DFT results

Task: estimate the DFT (r2SCAN) result for an O vacancy with 2 H added, near the interface between amorphous SiO2 and the amorphous InGaZnO4 beneath it (model 2) (0.4 Å from interface 1 on the amorphous SiO2 side) (remark: one site in one model; includes a wider rearrangement of the stack; the passivant doesn't stay bonded at the defect; an unsure charge correction; its depth differs with its charge; not checked against measurements).
Answer: Eb relative to 2 free H atoms (positive if bound), EF at the VBM of a-InGaZnO4 8.72 eV

Q: What does hybrid DFT (HSE06) give for V_O + 2 H near the a-Al2O3/a-InGaZnO4 interface (0.2 Å from interface 1 on the amorphous InGaZnO4 side) (remark: one site in one model; a lower structure may be missing; the passivant doesn't stay bonded at the defect; an unsure charge correction; its depth differs with its charge; not checked against measurements)?
A: The Eb relative to 2 free H atoms (positive if bound), EF at the VBM of a-InGaZnO4 is 10.22 eV and the E_bind(2 H) referenced to free atoms, positive for binding, at EF = midgap of a-InGaZnO4 is 7.59 eV.

Task: estimate the HISS result for V_O + 2 H near the a-HfO2/a-InGaZn4O7 interface (0.2 Å from interface 1 on the amorphous HfO2 side) (remark: one site in one model; not checked against measurements).
Answer: energy released on binding 2 free H atoms at constant charge 0 5.75 eV

Task: estimate the hybrid DFT (HSE06) result for V_O + 2 H near the a-Al2O3/a-InGaZn4O7 interface (1.9 Å from interface 1 on the amorphous Al2O3 side) (remark: one site in one model; a lower structure may be missing; the passivant doesn't stay bonded at the defect; its depth differs with its charge; not checked against measurements).
Answer: Eb relative to 2 free H atoms (positive if bound), EF at the VBM of a-InGaZn4O7 9.09 eV and E_bind(2 H) referenced to free atoms, positive for binding, at EF = midgap of a-InGaZn4O7 6.62 eV

Q: What does HISS give for V_O + 2 H near the a-HfO2/a-InGa3Zn2O8 interface (2.0 Å from interface 1 on the amorphous HfO2 side) (remark: one site in one model; includes a wider rearrangement of the stack; a lower structure may be missing; not checked against measurements)?
A: The energy released on binding 2 free H atoms at constant charge +2 is 3.92 eV.

Q: What does HISS give for a Si vacancy with added 2 H near the interface of Si3N4 on Si(001) (d_int = 3.8 Å (in Si, from interface #1)) (remark: one site in one model; includes a wider rearrangement of the stack; not checked against measurements)?
A: The energy released on binding 2 free H atoms at constant charge +2 is 6.11 eV and the binding energy (positive if bound) relative to 2 free H atoms (Fermi level at the VBM of Si) is 6.11 eV.